Crystal, System, Method, Remark, "Mo 3d5/2 core-level binding energy (CLBE, Fermi-level reference, aligned to one measured peak) [eV]", Mo 3d5/2 BE shift from the substrate signal [eV]
clean Mo(110) surface, "surface Mo atom (bonded to 10 Mo, and to C of the adsorbate; level with the adsorbate-free surface's top heavy atom; one of 4 alike) beside reacted HfCp2Me2 (split into C11H13Hf (on Mo) and CH3 (on Mo)), 0.89 nm⁻² coverage", RPBE ΔSCF on r²SCAN+rVV10 geometries, "its lab check passed, but had no case like this; other products may be lower", 227.72, -0.17